DFT results

gaseous PtF / PBE0-D3(BJ) / dipole moment: 3.56 D / HOMO energy: -7.53 eV / calculated HOMO-LUMO gap: 3.17 eV / zero-point energy: 3.7 kJ/mol / standard entropy at 298 K: 247 J/(mol K) / harmonic wavenumber of the strongest infrared band: 614 cm-1
SiO₂(101) surface (α-cristobalite) bearing 4.9 OH/nm² as single silanols, reaction O-MoCl4* + GeH4 → O-MoHCl3* + GeH3Cl (ligand swap with a co-reactant; following O-H* + MoCl5 → O-MoCl4* + HCl; the grafted Mo is bonded to one O of the surface), 1.63 nm² cell / rev-vdW-DF2//r²SCAN+rVV10 (remark: not checked against measurements) / activation barrier (from the adsorbed state): 0.74 eV / transition-state energy (relative to the separated reactants): 0.62 eV / reverse barrier (from the adsorbed products): 0.73 eV / overall barrier (largest rise from any state to a later one, desorption included): 0.74 eV
adsorbate-free Ru (0001) facet, Cl atom (in Cl3W; bonded to W) of the adsorbed product of the step WCl4* → WCl3* + Cl* (earlier: WCl5 dissociates at its bond to Cl), coverage 0.99 per nm² / RPBE ΔSCF on r²SCAN+rVV10 geometries (remark: not checked against measurements; the product may have lower forms) / core-level Cl 2p3/2 binding-energy shift (relative to Cl bonded to H in gaseous HCl, after adding the adsorbate-free surface's work function): -4.54 eV
amorphous sp²-BN, one Ar atom, at one cell's lowest site, centred 2.79 Å from the nearest atom of the undisturbed glass, closest contact Ar to N 2.97 Å / rev-vdW-DF2 on r²SCAN+rVV10 geometries (remark: not checked against measurements; the glass is a bond-switching model) / solution energy (from the free gas, negative if bound): 0.12 eV
the Ir adatom on Si-terminated MnP-type IrSi(011), ideal cut, lowest-energy termination / r2SCAN (remark: not checked against measurements; the perfect crystal would probably distort at 0 K; uses lower magnetic states in which it wasn't relaxed; the crystal distorts easily, so it may depend on the cell; may not be converged with the cell's size) / effective formation energy (against the bulk, stoichiometric crystal at 300 °C): 1.13 eV
freestanding (001)-oriented tetragonal ZrO₂ (P42/nmc) thin film with a thickness of 6 cation layers, indexed on a 3.6 × 3.6 × 5.2 Å cell, 2×1 cell, bare / one-shot HSE06 on r²SCAN+rVV10 orbitals and geometries (remark: this method missed its lab check; the k-mesh can miss a band edge) / ionisation energy (from the bulk band edge, mean of both faces): 8.84 eV
H interstitial at the SiO₂/Si₀.₅Ge₀.₅(001) interface (Si₀.₅Ge₀.₅ strained to Si), 5.6 Å into the amorphous SiO2 from interface 1, bonded to 1 O at charge +1, bonded to 1 Si at charge -1 / HISS (remark: one site in one model; its depth differs with its charge; the same calculation in HSE06 missed its lab check) / effective correlation energy U (charge 0): -1.02 eV
tetragonal CaCu₂Ge₂ (I4/mmm, No. 139) / r²SCAN + Boltzmann transport (remark: this method missed its lab check) / phonon-limited resistivity at 673 K (along a): 28.3 μΩ cm / phonon-limited resistivity at 673 K (along c): 17.2 μΩ cm / phonon-limited resistivity at 673 K (averaged over directions): 23.3 μΩ cm
one Ni adatom on free-standing monolayer 1H-MoS₂ with two S vacancies, one per face at the closest possible separation, under 6% biaxial tensile strain, where it lands, in a periodic sheet of 79 atoms / r²SCAN+rVV10 / highest filled level relative to the vacuum (on the atom's side): -5.82 eV / lowest empty level relative to the vacuum (on the atom's side): -5.62 eV
wurtzite GaN alloyed with Y at 16.7% of the cation sites, (0001) film at -2% biaxial strain, one quasi-random Ga40Y8N48 cell, single domain / LDA (remark: the same calculation in r2SCAN+rVV10 missed its lab check) / piezoelectric constant d33,f of a clamped film (along its normal): 2.91 pm/V
Cl-covered Mo(110) at a coverage of 4.8 Cl atoms/nm², starting from the clean surface, 0.84 nm² cell / r²SCAN+rVV10 (remark: this method missed its lab check on level shifts) / work function: 4.54 eV / change in work function from the unmodified surface: -0.12 eV
cubic Al (Fm3̄m, No. 225), (111) cleavage through a layer of substitutional Bi on Al sites, 3.63 Bi per nm² or 1 per 4 primitive cells of the plane, neutral cell, cut between atomic planes 2.30 Å apart / RPBE on rescaled r²SCAN geometries (remark: not checked against measurements; the guests' form in the crystal is probably only metastable) / change in the rigid work of separation per Bi atom (from the pure crystal's): -0.93 eV / peak traction (in rigid separation, estimated at r2SCAN's peak opening): 6.98 GPa / relative change in the peak traction (from the pure crystal's, estimated at r2SCAN's peak opening): -35.4 %
unsupported w-AlN(101̄0) film (P6_3mc, 6 cation layers), 2×1 cell, with 2 HCl taken up on each face per 31 Å² cell / r²SCAN+rVV10 (remark: not checked against measurements) / surface energy (mean of both faces, relative to the crystal and free HCl at 0 K): -0.8 J/m2 / energy relative to the bulk wurtzite (P63mc) phase and free HCl at 0 K: -122.7 meV per cation / energy change from the bare film (per HCl taken up, negative if favorable): -3.280 eV
rearranged model of F-containing a-Al₂O₃ with O replaced at an areal density of 3.6 nm⁻² by 2 F per O, 1.11 nm² cell / r²SCAN+rVV10 (remark: a rebuilt layer, which a real surface needn't reach; one patch of a glass that a learned potential made) / mean Bader charge (added F bonded to 2 Al): -0.90 e / mean F-Al bond length (added F bonded to 2 Al): 1.829 Å
FeB-type HfSi / RPBE (remark: not checked against measurements) / electron-phonon coupling constant λ: 0.153 / transport electron-phonon coupling constant λ_tr (along a): 0.152 / transport electron-phonon coupling constant λ_tr (along b): 0.155 / transport electron-phonon coupling constant λ_tr (along c): 0.147 / logarithmic average phonon energy ω_log: 19.4 meV
wurtzite AlN alloyed with B at 4.17% of the cation sites, (0001) film at -2% biaxial strain, one quasi-random Al46B2N48 cell / r²SCAN+rVV10 / density: 3.393 g/cm³ / effective polar phonon frequency (perpendicular to c): 711 cm-1 / effective polar phonon frequency (along c): 650 cm-1
amorphous In2O3, O atom (of a hydroxyl; neighbours In at 2.20 Å (which has 5 O), In at 2.21 Å (5 O), In at 2.62 Å (6 O); H at 0.995 Å; 1.0 Å from the defect) at interstitial H (charge +1; as a hydroxyl; nearest metals In at 2.6 Å, In at 2.7 Å, In at 2.8 Å, In at 2.9 Å and In at 3.1 Å), 1 eV broadening, energy scale calibrated to ZnO's measured peak / r²SCAN with a full core hole (remark: such values missed their lab check; a learned potential made the glass) / onset of the O K-edge absorption (where the cross-section reaches 0.25 Mb): 532.75 eV / centroid of the O K-edge absorption (over 528 to 548 eV): 539.24 eV / peak energy of the O K-edge absorption (1st of 3 peaks): 534.7 eV / peak energy of the O K-edge absorption (2nd of 3 peaks): 539.1 eV / peak energy of the O K-edge absorption (3rd of 3 peaks): 547.1 eV
hydroxylated monoclinic HfO2(-111), with 2.3 terminal OH and 2.3 bridging OH per nm², Ru atom (in C8H8O2Ru; bonded to 6 C, and to O of the surface) of the adsorbed product of the step Ru(chd)(CO)3 → Ru(chd)(CO)2* + CO (chd = 1,3-cyclohexadiene), coverage 0.76 per nm² / PBEsol ΔSCF on r²SCAN+rVV10 geometries (remark: its lab check passed, but had no case like this; its calibration, in a metal, may not carry over; the product may have lower forms; less sure for a transition metal in a compound) / core-level Ru 3d5/2 binding energy (from the vacuum level of the adsorbate-free surface, calibrated to one measured line): 286.07 eV
β-phase Si₃N₄ (0001) surface functionalized with NH₂ at 6.0 groups/nm² and NH at 6.0 groups/nm², etch step (*N)2SiF2 + H2S(g) → (*N)SiF2(SH) + *NH (H2S breaking the Si-N back bond; once the site has reacted with 1 HF; the site also has a dative bond to *NH2), 1.50 nm² cell / RPBE//r²SCAN+rVV10 (remark: not checked against measurements; other bonds change too) / reaction energy (from the separated reactants to the product, at the best site found): -0.53 eV
elementary step CCC* → C2* + C* on NiSi(111) with mixed Ni/Si termination / harmonic transition-state theory on RPBE//rev-vdW-DF2 (remark: the surface itself rearranges; a much lower path may exist) / log10 of the backward rate constant in s⁻¹ (300 °C, per site at unit coverages): -3.0
the gas-phase protolysis Ir(MeCp)(chd) + CH3OH → Ir(CH3O)(chd) + MeCpH, MeCpH: 1-methylcyclopentadiene, chd: 1,3-cyclohexadiene / ωB97X-D3(BJ) / reaction entropy at 298 K and 1 bar: 30.4 J/(mol K) / zero-point contribution to the reaction enthalpy: -2.5 kJ/mol
low-density amorphous InGaZnO₄ (4.75 g/cm³), O atom (bonded to 1 In and 2 Ga at 1.83 to 2.15 Å), defect-free, quenched sample 8 / r²SCAN with semicore states (remark: such values missed their lab check; a learned potential made the glass) / quadrupole coupling C_Q of ¹⁷O: 4.90 MHz
NCCN(ads) → 2 CN(ads) on Ir(111) / rev-vdW-DF2 (remark: this method missed its lab check) / activation barrier from the adsorbed reactant: 0.80 eV
stack of Al2O3 on Ga-terminated GaAs(001), interface 2, the lower cation-terminated (001) face of GaAs against Al2O3 / TASK (remark: one small model of the interface; the same calculation in HSE06 missed its lab check) / valence band offset (VBM of GaAs less that of amorphous Al2O3): 2.32 eV / conduction band offset (CBM of amorphous Al2O3 less that of GaAs): 2.24 eV
bare (110) face of tungsten, reaction [S]* + Hf(NMe2)4 → NMe2* + [S]Hf(NMe2)3* (Hf(NMe2)4 = tetrakis(dimethylamido)hafnium) at a full inhibitor layer of benzenethiol (bound by PhSH → C6H5* + S* + ½ H2; 2.0 per nm²), 1.48 nm² cell, gas at 10 Pa / transition-state theory on r²SCAN+rVV10 (remark: not checked against measurements; an unconfirmed saddle; with estimated vibrations) / log10 of the prefactor of the reaction from the adsorbed state in s⁻¹ (250 °C): 8.5 / log10 of the rate constant of the reaction from the adsorbed state in s⁻¹ (250 °C): -6.3
Si surface vacancy on C40 TaSi₂(101̄2) (Si-terminated), ideal cut, lowest-energy termination / PBEsol (remark: not checked against measurements; uses lower magnetic states in which it wasn't relaxed; this ideal face wouldn't be stable in equilibrium) / effective formation energy (against the bulk, stoichiometric crystal at 300 °C): 0.85 eV
Mo adatom on free-standing N-doped monovacancy graphene, with the 3 atoms around the C vacancy replaced by N, where it lands / r²SCAN+rVV10 (remark: this method missed its lab check) / distance from the sheet's mid-plane: 1.34 Å
bare (0001) face of cobalt, reaction C4H9S* → C4H8 + SH* at a full inhibitor layer of butanethiol (bound by BuSH → C4H9S* + ½ H2; 6.1 per nm²), 1.47 nm² cell / rev-vdW-DF2//r²SCAN+rVV10 (remark: r2SCAN+rVV10 missed its lab check on layers' densities and losses; a higher saddle may lie on the way) / activation barrier: 2.10 eV
P in place of one Nb atom 4.6 Å below the Nb(110) surface / BEEF-vdW on rescaled rev-vdW-DF2 geometries (remark: the same calculation in rev-vdW-DF2 missed its lab check on pure metals) / substitution energy (P taken from gaseous PH3 minus 3/2 H2, Nb returned to solid Nb): -1.24 eV
dissociation of adsorbed Al(CH₃)ClI into adsorbed AlClI and CH₃ on the Al-terminated Al₃Ta(110) surface / r²SCAN+rVV10//rev-vdW-DF2 (remark: the same calculation in rev-vdW-DF2 missed its lab check; the saddle has no imaginary mode on a rigid slab) / activation barrier from the adsorbed reactant: 0.75 eV / energy of the transition state relative to the gas-phase reactant: -1.48 eV
one Ga atom on free-standing monolayer 1T-HfS2 with two S vacancies, one in each face and as close as they can be / rev-vdW-DF2 on r²SCAN+rVV10 geometries (remark: the same calculation in r2SCAN+rVV10 missed its lab check) / binding energy (at its deepest site, against the free atom, positive if bound): 2.30 eV / energy relative to an adatom on the pristine sheet (at its deepest site): 0.01 eV
gas-phase dissociation Zr(SH)⁻ (rearranged) → Zr⁻ + SH / ωB97M-V//ωB97X-D3(BJ) (remark: not checked against measurements; spin-contaminated; an atom's spin-orbit lowering may be too small) / dissociation energy at 0 K: 5.79 eV